Formula  Case  Method  Remark  Result
Pt(111)/w-Al<sub>0.67</sub>Sc<sub>0.33</sub>N(0001)/Pt(111) capacitor in short circuit  N = 8 cation planes, ordered alloy, minority cation in zigzag chains, fcc Pt strained to the film, abrupt monodomain model, Ta monolayer substituted for the interfacial electrode plane at the top, polarization directed toward the bottom interface  LDA on r2SCAN+rVV10 geometries  not checked against measurements; an electrode reconstructed  top-interface electron Schottky barrier shift with respect to the unmodified interface -0.96 eV
reaction of the F⁻ anion with Ge(SiH<sub>3</sub>)(OH)F–SiH<sub>3</sub> (model compound for SiGe) that cleaves the Ge–Si linkage in water  3 additional explicit water molecules, 1 M etchant, associative mechanism  ωB97M-V/SMD//B3LYP-D4  this method missed its lab check  Gibbs free energy of association of the separated reactants into the reactant complex at 25 °C 24.6 kJ mol⁻¹; Gibbs free energy of the first intermediate (adduct) relative to the separated reactants at 25 °C 12.4 kJ mol⁻¹; Gibbs energy of the second transition state relative to the separated reactants, Ge–O forms and Ge–Si breaks, 25 °C 126.8 kJ mol⁻¹; second-intermediate free energy referenced to the free reactants (bond broken, entering group bonded to the centre, 25 °C) 122.1 kJ mol⁻¹; G(TS3, H transfer) − G(isolated reactants) at 25 °C 124.0 kJ mol⁻¹; relative free energy of the product complex (PC) at 25 °C, with the sum of the isolated reactants set to zero -25.1 kJ mol⁻¹